DFT results

* SiBr₃I on Si-terminated TiSi(210) (b < c < a setting): rev-vdW-DF2 (remark: some starts fell apart, so it may be short-lived) shortest bond from adsorbate I to surface Ti 2.86 Å, longest Br-Si bond length within the adsorbate 2.24 Å, Si-I bond length within the adsorbate 2.54 Å
* 2×1-reconstructed clean Si(001), reaction SnH4(g) → SnH3* + H* (dissociative adsorption) at neighbouring atoms of two dimers in one row (bare Si and bare Si), 2.36 nm² supercell: HSE06-D3(BJ)//r²SCAN+rVV10 (remark: r2SCAN+rVV10 missed its lab check on barriers; a barrierless path may exist; a state with two lone dangling bonds may have a lower, spin-polarized form) activation barrier (from the adsorbed state) 0.14 eV, transition-state energy (relative to the separated reactants) -0.68 eV, reverse barrier 1.82 eV
* TiN(111)/orthorhombic Hf₀.₅Zr₀.₅O₂/TiN(111) stack, Al on Ti's site (in the electrode's outer plane that the polarization points towards; nearest its centre are Al at 0.0 Å, N at 2.0 Å and N at 2.3 Å) in a stack: PBEsol on r²SCAN geometries (remark: atoms' shifts narrowly missed their lab check; one small model of the interface; includes a wider rearrangement of the stack; atoms move off their sites; the stack's own moments are left out) initial-state Ti 2p binding-energy shift caused by the defect (one atom 3.0 Å from the defect's centre, the higher in value of 2 sorts there) 0.02 eV, initial-state Zr 3d binding-energy shift caused by the defect (one atom 3.0 Å from the defect's centre) 0.14 eV, initial-state Ti 2p binding-energy shift caused by the defect (one atom 3.1 Å from the defect's centre, the 3rd highest in value of 3 sorts there) -0.15 eV, initial-state Ti 2p binding-energy shift caused by the defect (one atom 3.1 Å from the defect's centre, the 2nd highest in value of 3 sorts there) -0.04 eV, initial-state Ti 2p binding-energy shift caused by the defect (one atom 3.1 Å from the defect's centre, the highest in value of 3 sorts there) 0.07 eV, initial-state Zr 3d binding-energy shift caused by the defect (one atom 3.1 Å from the defect's centre) -0.28 eV
* [Sb(C₆H₆O₇)(OH)(H₂O)](aq), square pyramidal, singlet, ligand bound by 1 alcohol O and 2 carboxyl O, protonated at carboxyl O ×2; ligand, in any protonation state: citrate: B3LYP-D4/C-PCM with 12 explicit outer waters mean bond length from Sb to the ligand's alcohol O 2.029 Å, mean bond length from Sb to the ligand's carboxyl O 2.500 Å, mean bond length from Sb to hydroxide 2.038 Å, mean bond length from Sb to water 2.466 Å, number of hydrogen bonds donated to the outer waters 3, number of hydrogen bonds accepted from the outer waters 8
* twinned bicrystal of MnP-type NiSi with nitrogen in the interstices of its (110) twin boundary, solute concentration per unit boundary area: 1.47 nm⁻²: r2SCAN meta-GGA (remark: not checked against measurements) segregation energy from the same sort of site in bulk NiSi (negative if bound) (most stable site) -0.49 eV
* the reaction CH2* → CH* + H* on Ru/Si-terminated CsCl-type RuSi(110): harmonic transition-state theory on optB88-vdW//rev-vdW-DF2 (remark: the same calculation in rev-vdW-DF2 missed its lab check on barriers) log10 of the forward rate constant in s⁻¹ (200 °C) 10.8, log10 of the forward rate constant in s⁻¹ (300 °C) 11.2, log10 of the forward rate constant in s⁻¹ (400 °C) 11.5, log10 of the backward rate constant in s⁻¹ (300 °C, per site at unit coverages) 10.7
* bare (111)-oriented copper surface, As atom (bonded to 3 Cl, and to Cu of the surface) of intact adsorbed AsCl3, 1.14 nm⁻² coverage: r²SCAN+rVV10 (remark: at best metastable, as a reacted form is lower) shortest bond length As-Cl 2.21 Å, longest bond length As-Cl 2.32 Å, bond length As-Cu (to the surface) 2.32 Å, height above the adsorbate-free surface's top heavy atom 2.3 Å
* polar orthorhombic (Pca21) ZrO2 with Ga on 6.25% of the cation sites, Sc on 6.25% of the cation sites and compensating vacancies on 3.12% of the O sites, stress-free, one quasi-random Zr28Ga2Sc2O62 cell, single domain, axis 1 the long one and 3 along the polarization as counted from fluorite: DFT-LDA (remark: not checked against measurements; the polar phase is strongly distorted; uncertain, as one strain is very soft) piezoelectric constant d31 23.7 pm/V, piezoelectric constant d32 -41.5 pm/V, piezoelectric constant d15 0.2 pm/V, piezoelectric constant d24 70.2 pm/V